## free-standing (-111) slab of monoclinic (P21/c) HfO<sub>2</sub> with 6 cation layers, bare, doped with 1 Nb for Hf and 1 N for O per 44 Å² cell, dopants in the second cation layer
r2SCAN+rVV10 results
remark: not checked against measurements
mean effective coordination number of Nb: 6.7
mean bond length of Nb: 2.067 Å
mean Bader charge of Nb: 2.80 e
mean number of cations bound to N: 4
mean bond length of N: 2.120 Å
mean Bader charge of N: -1.59 e

## nitrided SiO<sub>2</sub>/4H-SiC(11-20), C atom (bonded to 1 H at 1.10 Å and 3 Si at 1.87 Å; 0.7 Å into the 4H-SiC from the interface) in a stack
hybrid DFT (HSE06) results
remark: one small model of the interface
intrinsic-atomic-orbital (IAO) charge of C (ground state): -1.05 e

## amorphous In-Ga-Zn oxide (In:Ga:Zn = 1:3:2), Ga atom (neighbours O at 1.80, 1.90 and 1.92 Å; nearest metal In at 3.03 Å; 2.33 Å from the defect) with the most spin in its sphere at an O vacancy holding one H (charge 0; as H on metal; the missing O was bonded to 1 In and 3 Ga; nearest metals Ga at 1.7 Å, In at 2.2 Å, Ga at 2.3 Å, Ga at 2.4 Å and Ga at 3.0 Å)
HSE06 on r2SCAN geometries results
remark: not checked against measurements; a learned potential made the glass; this method's Ga and In couplings were 30 to 70% too small in two measured radicals; the isotropic part lacks core polarization; this form is never the stable one in HSE06
isotropic ⁶⁹Ga hyperfine coupling: 1554 MHz
principal ⁶⁹Ga hyperfine value (smallest in size): 1488 MHz
principal ⁶⁹Ga hyperfine value (middle in size): 1489 MHz
principal ⁶⁹Ga hyperfine value (largest in size): 1684 MHz

## dissociation of adsorbed N<sub>2</sub>H<sub>4</sub> into 2 adsorbed NH<sub>2</sub> on Rh(211)
rev-vdW-DF2 results
remark: not checked against measurements
reaction energy (each species adsorbed separately): -2.10 eV

## amorphous gallium zinc oxide with an atomic Ga:Zn ratio of 1:2, 24 Ga atoms, defect-free, quenched sample 1
DFT (r2SCAN) results
remark: not checked against measurements; a learned potential made the glass
standard deviation over atoms of the initial-state Ga 1s shift: 0.24 eV
lowest initial-state Ga 1s binding-energy shift (relative to their mean): -0.61 eV
highest initial-state Ga 1s binding-energy shift (relative to their mean): 0.41 eV

## BH(ads) on Ru(10-15), 1.35 nm² cell
optB88-vdW//rev-vdW-DF2 results
remark: the surface itself rearranges
mean formation energy per adsorbate (20.7 per nm², against BH3(g) and H2(g)): -1.55 eV
mean formation energy per adsorbate (21.4 per nm², against BH3(g) and H2(g)): -1.51 eV
mean formation energy per adsorbate (23.6 per nm², against BH3(g) and H2(g)): -1.35 eV

## O site occupied by N in a stack of amorphous Al<sub>2</sub>O<sub>3</sub> between two W(110) contacts with an extra 6.2 O per nm², 1.2 Å from the electrode's outer plane at interface 1, at a site bonded to 1 Al + 3 W, 8.8×10¹³ per cm²
LAK results
remark: one site in one model; not checked against measurements
formation energy at the electrode's Fermi level (against N2 molecules and O2 molecules): 2.15 eV

## amorphous gallium zinc oxide with an atomic Ga:Zn ratio of 1:5, Zn atom (bonded to 4 O and 1 H; to 4 O without the defect; 1.96 Å from the defect) at interstitial H (charge -1; as H on metal; nearest metals Ga at 1.6 Å, Zn at 2.0 Å, Zn at 2.8 Å, Zn at 2.9 Å and Zn at 3.1 Å)
DFT (r2SCAN) results
remark: such values missed their lab check; a learned potential made the glass; usually not the lowest form at this charge; includes a lasting rearrangement of the glass
quadrupole coupling C_Q of ⁶⁷Zn: 19.7 MHz
field-gradient asymmetry η: 0.86

## amorphous indium gallium oxide with an atomic In:Ga ratio of 1:5, O atom (neighbours Ga at 1.82 Å (which has 4 O), Ga at 1.93 Å (6 O), Ga at 1.98 Å (4 O); 2.76 Å from the defect) at interstitial H (charge -1; as H on metal; nearest metals Ga at 1.7 Å, In at 2.0 Å, Ga at 3.1 Å, Ga at 3.2 Å and Ga at 3.2 Å)
HSE06 on r2SCAN geometries results
remark: such values missed their lab check; a learned potential made the glass; usually not the lowest form at this charge; includes a lasting rearrangement of the glass
quadrupole coupling C_Q of ¹⁷O: 4.99 MHz
field-gradient asymmetry η: 0.32

## unsupported 5-cation-layer (111) slab cleaved from ferroelectric o-HfO<sub>2</sub> (Pca21), polar axis c, with 1 × (O added as a peroxide) on each face per 45 Å² cell
r2SCAN+rVV10 results
remark: not checked against measurements
polar displacement in the film's middle as a share of the bulk's (along the bulk's direction): 73 %
polar displacement of the cations relative to the anions in the film's middle (in-plane magnitude): 0.212 Å
polar displacement of the cations relative to the anions in the film's middle (toward the positive face): 0.066 Å

## wz-AlN with a cation-site In concentration of 8.33%, (0001) film at +2% biaxial strain, one quasi-random Al44In4N48 cell
DFT-PBEsol results
remark: the same calculation in r2SCAN+rVV10 missed its lab check
optical permittivity perpendicular to c: 4.84
optical permittivity along c: 5.03

## the gas-phase dissociative electron attachment e⁻ + HiPr-amd → CH3CHNHC(CH3)NCH(CH3)2 + CH3⁻, parent molecule: N,N'-diisopropylacetamidine
ωB97M-V//ωB97X-D3(BJ) results
remark: not checked against measurements
thermochemical threshold energy at 0 K: 3.43 eV

## gaseous InMe2, name: dimethylindium
ωB97X-D3(BJ) results
zero-point energy: 1.897 eV

## amorphous In-Ga oxide (In:Ga = 1:2), In atom (with a share of the trapped electrons; neighbours O at 2.12, 2.15, 2.18 and 2.62 Å; nearest metal In at 2.72 Å; 2.85 Å from the defect) at interstitial H (charge -1; as a hydroxyl; nearest metals Ga at 2.4 Å, In at 2.5 Å, In at 2.8 Å, Ga at 2.9 Å and Ga at 3.0 Å)
DFT (r2SCAN) results
remark: a learned potential made the glass; it may ionize in a larger cell; metals trap two of the electrons, and in HSE06 such forms are almost never as stable as charge +1
gain of s electrons in the atom's sphere (relative to the same atom without the defect): 0.23

## polar orthorhombic (Pca21) Hf0.5Zr0.5O2 with Te on 3.12% of the cation sites, stress-free, one quasi-random Zr16Hf15TeO64 cell
DFT (r2SCAN) results
remark: not checked against measurements
mean optical permittivity: 4.95

## Si dangling bond (Ge, O, Si back bonds) near the interface in HfO<sub>2</sub>/SiO<sub>2</sub>/Si<sub>0.75</sub>Ge<sub>0.25</sub>(001) strained to match Si, 0.6 Å into the Si0.75Ge0.25 from interface 1, the upper (001) face of Si0.75Ge0.25 against SiO2, total charge 0, reaction: Si• + HF → Si-F + H
DFT (r2SCAN) results
remark: one path at one site in one model; the released atom ends up bonded, not free; the reactants have a lower arrangement; only H's modes are counted, with one too many at the saddle; not checked against measurements
zero-point correction to the forward barrier (with hydrogen): -0.123 eV
zero-point correction to the forward barrier (with deuterium): -0.087 eV
zero-point correction to the reverse barrier (with hydrogen): -0.010 eV
zero-point correction to the reverse barrier (with deuterium): -0.007 eV
zero-point correction to the reaction energy (with hydrogen): -0.113 eV
zero-point correction to the reaction energy (with deuterium): -0.080 eV

## [Ni(H<sub>2</sub>PO<sub>2</sub>)(H<sub>2</sub>O)<sub>5</sub>]⁺ in aqueous solution, octahedral, triplet, ligand bound by 1 O; ligand, in any protonation state: hypophosphite
B3LYP-D4/C-PCM with no outer waters results
O-H bond length of the most positive H: 0.971 Å
zero-point energy: 399.1 kJ/mol
coordination number of Ni: 6

## α-cristobalite SiO<sub>2</sub>(101) with OSiMe3 and OH coverages of 2.4 and 2.4 nm⁻², Cl atom (bonded to Ta; Cl-Ta 2.26 Å) of intact adsorbed TaCl5, coverage 0.61 per nm²
PBEsol ΔSCF on r2SCAN+rVV10 geometries results
remark: its lab check passed, but had no case like this; one of several forms of this termination
core-level Cl 2p3/2 binding energy (from the vacuum level of the adsorbate-free surface, calibrated to one measured line): 204.59 eV

## bare NiSi(010), in the setting Pnma, whose b is the shortest axis, C atom (in C2H6ClSi; bonded to 3 H and Si; one of 2 alike) of reacted SiMe2Cl2 (split into C2H6ClSi (on Ni and Si) and Cl (on Si)), coverage 0.89 per nm²
r2SCAN+rVV10 results
remark: the thin slab distorts; the surface is metastable, as it has a lower form; other products may be lower
bond length C-H: 1.09 Å
bond length C-Si: 1.86 Å
height above the adsorbate-free surface's top heavy atom: 3.4 Å

## CH<sub>2</sub>CCHCCH adsorbed on θ-CuAl<sub>2</sub>(001) with Al termination
r2SCAN+rVV10//rev-vdW-DF2 results
remark: the same calculation in rev-vdW-DF2 missed its lab check on binding energies
harmonic free energy of adsorption at 10 Pa (200 °C): -2.10 eV
harmonic free energy of adsorption at 10 Pa (300 °C): -1.77 eV
harmonic free energy of adsorption at 10 Pa (400 °C): -1.45 eV

## 5-atom Rh nucleus on a Ti(0001) substrate, lowest flat-lying form
DFT-PBEsol results
remark: the program warned about an electronic state; the slab's magnetism may be an artefact
shortest Rh-Rh distance within the cluster: 2.73 Å
shortest distance to a surface Ti atom: 2.28 Å
net Hirshfeld spin moment on the cluster: 0.0 μB
adhesion energy against the free cluster frozen in this shape (positive if bound): 28.16 eV

## the reaction SiH2Cl* → SiH2* + Cl* on Co/Si-terminated CoSi2(110)
RPBE//rev-vdW-DF2 results
activation barrier from the adsorbed reactant: 0.63 eV

## a single Mo adatom on Cu(110) under 3% of biaxial compression
DFT-PBEsol results
remark: the same calculation in r2SCAN+rVV10 missed its lab check on metal adatoms; the adatom is metastable, as it's lower once it enters or rearranges the surface; the adatom is partly embedded, or the surface buckles under it
adsorption energy from the free atom (negative if bound): -3.872 eV

## Mo/o-Hf<sub>0.5</sub>Zr<sub>0.5</sub>O<sub>2</sub>/Mo stack in short circuit ((001)-oriented Pca2_1 film, (110)-oriented metal), 8 cation planes thick, ordered alloy, bcc Mo strained to fit the film, abrupt single-domain model, polarization counted from cubic fluorite, with Al in place of all the outermost cations and 1/2 O removed for each outermost cation at its top interface, polarized away from the top interface
r2SCAN+rVV10 results
remark: the same calculation in HSE06 missed its lab check
electron barrier (interface that the polarization points away from): 2.69 eV
electron barrier (interface that the polarization points toward): 1.47 eV
hole barrier (interface that the polarization points away from): 1.91 eV
hole barrier (interface that the polarization points toward): 3.13 eV

## Ge(110):H (1 H per top Ge), etch step (*Ge)(*GeH)2GeH + HBr(g) → (*Ge)(*GeH)2GeBr + H2(g) (HBr replacing H), 1.36 nm² cell
HSE06-D3(BJ)//r2SCAN+rVV10 results
remark: its k-points omit Γ, so the gap may be too wide
computed gap of the thin slab with its surface states (before the step): 2.47 eV
highest occupied level of the slab (before the step, relative to vacuum): -5.15 eV
lowest unoccupied level of the slab (before the step, relative to vacuum): -2.68 eV
computed gap of the thin slab with its surface states (at the transition state): 2.03 eV
computed gap of the thin slab with its surface states (after the step, with any gaseous product gone): 2.46 eV
highest occupied level of the slab (after the step, with any gaseous product gone, relative to vacuum): -5.39 eV

## the aqueous cleavage of the Si-O bond of Si(OH)3-OAl(OH)2(H2O) (a cluster model of a silicate of Al) by HF with H3O⁺, 3 further explicit waters, etchant at 1 mol/L, its parts already together, associative path
ωB97M-V/SMD//B3LYP-D4 results
remark: this method missed its lab check; the change with temperature is unreliable; the metal has fewer neighbors than in many solids, so may react far more easily than its film; the metal may hold too few waters; forms with a further bridge, which can be much lower, were left out
Gibbs energy barrier at 80 °C (largest rise from the reactants or any minimum reached first): 62.7 kJ/mol
log10 of the Eyring rate per bond in s⁻¹ (80 °C, 1 mol/L of preassociated etchant): 3.6

## the gas-phase dissociative electron attachment e⁻ + PH2(OtBu) → PH2 + OtBu⁻
r2SCAN-D4//ωB97X-D3(BJ) results
remark: not checked against measurements
thermochemical threshold energy at 0 K: 1.35 eV

## tungsten carbide in P-6m2, free-standing 1.54 nm diameter [2-1-10] nanowire, 52 atoms per repeat, as W26C26, 300 K, current along the wire, by projection on atomic spheres
DFT (r2SCAN) results
remark: magnetic here, unlike the bulk, perhaps spuriously; functionals differ widely on its moments; its moments gain little, and may vanish with more k-points; the k-mesh may miscount a channel
share of the ballistic conductance (on the undercoordinated atoms): 69.0 %

## amorphous Ga<sub>2</sub>O<sub>3</sub>, O atom (bonded to 3 Ga at 1.86 to 2.09 Å), defect-free, quenched sample 3
r2SCAN with semicore states results
remark: such values missed their lab check; a learned potential made the glass
quadrupole coupling C_Q of ¹⁷O: 6.34 MHz

## amorphous InGaZnO<sub>4</sub>, O atom (bonded to 1 In and 3 Ga; 3.15 Å from the defect) at an O vacancy (charge 0; the missing O was bonded to 2 Ga and 1 Zn; nearest metals Ga at 1.6 Å, Zn at 1.6 Å, Ga at 1.7 Å, Zn at 3.1 Å and In at 3.3 Å)
DFT (r2SCAN) results
remark: not checked against measurements; a learned potential made the glass; with the core hole its sign may differ
initial-state O 1s binding-energy shift (relative to its element's mean in the defect-free film): 0.26 eV
initial-state O 1s binding-energy shift (relative to the same atom without the defect): -0.08 eV

## SiH3(NMe2) adsorbed on Si0.5Ge0.5(100)-(2×1), with one H on each dimer atom, coverage 0.82 per nm², intact
RPA+rSE@PBEsol//r2SCAN+rVV10 results
remark: not checked against measurements; one random arrangement of the alloy
adsorption energy (negative if bound): -0.38 eV

## β-silicon nitride, hydrogen interstitial defect, charge -1, no free-carrier scattering, 1e20 defects/cm³, averaged over directions
HSE06 (partly with r2SCAN force constants) + T-matrix and Boltzmann transport results
remark: the same calculation in r2SCAN missed its lab check on dopants that give free carriers; the defect's scattering is probably a little low; this method makes the pure crystal's conductivity far too high
added thermal resistivity at 300 K: 2.2 m K/kW